With HSE06, we obtain for hexagonal lanthanum oxide in #164 a computed minimum direct band gap of 5.42 eV. Measurements on La2O3 (C-form, Ia-3) find an optical gap of 5.6 eV (film, onset of strong absorption, UV absorption edge).